DFT results

DFT (r2SCAN) predicts that Ga2AlBN4 (P3m1, #156) has an average electron effective mass of 0.31 m_0.
DFT (PBE) gives ordered Hf0.5Ti0.5O2 (P-3m1, #164) (using the HfSiO4 cell parameters) an average electron effective mass of 1.05 m_0.
WC gives WMoTe4 (P-6m2) an average electron effective mass of 0.46 m_0.
DFT (r2SCAN) predicts that CSnO4 (P2_1, #4) has an average electron effective mass of 0.49 m_0.
DFT (r2SCAN) predicts that ordered Ga0.5Al0.5N (P3m1, #156) ((0001) in-plane biaxial strain of +0.5%) has an average electron effective mass of 0.24 m_0.
r2SCAN+SOC predicts that BiSbO4 (Cmmm, #65) ((001) in-plane biaxial strain of +1.6%) has an average electron effective mass of 0.71 m_0.
r2SCAN+D3(BJ) gives ordered SnSe1.25S0.75 (Cm, #8) (remark: doubtful) an average electron effective mass of 0.44 m_0.
DFT (PBEsol) gives rhombohedral perovskite LaGaO3 ((0001) in-plane biaxial strain of -0.75%) an average electron effective mass of 0.50 m_0.
GLLB-SC gives Al6As5Sb (P3m1) (+1% biaxial strain in the (0001) plane) an average electron effective mass of 0.35 m_0.
DFT (PBEsol) gives Y2In2AlN5 (R-3m) (+3% biaxial strain in the (0001) plane, other dimensions held) an average electron effective mass of 0.15 m_0.
DFT (PBE) gives InGaAl4N6 (Cm) an average electron effective mass of 0.25 m_0.
revTPSS predicts that ordered WSe0.25Te1.75 (P3m1, #156) ([1-100] axis strained uniaxially by -1%) (remark: doubtful) has an average electron effective mass of 0.46 m_0.